Simulation summary

Formula  System  Functional  Remark  Estimated outward kinetic energy E<sub>k</sub> retained by the hydrogen atom after ejection by a recoil of 3.443 eV [eV]  Estimated outward kinetic energy E<sub>k</sub> retained by the hydrogen atom after ejection by a recoil of 4.85 eV [eV]
Si0.5Ge0.5(100)-(2×1), with one H on each dimer atom, then modified (added HCl: 4.9 per nm²)  recoil ejection of H from the surface, kick along the outward normal to the H atom, which has 1 H-Ge bond to the surface and lies 1.98 Å below the highest atom, 1.22 nm² cell at 0 K  r2SCAN molecular dynamics  not checked against measurements  0.15  1.54